According to r²SCAN+rVV10, AcNpN2I (space group P21/m) has a volume of 25.2 Å³/atom.